Simulation summary

Q: What does HSE06 give for La4Al3InSe8 [Cm]?
A: The mixing enthalpy with respect to Pmc21 LaInSe2 and Pmc21 LaAlSe2 is 2.370 meV atom⁻¹.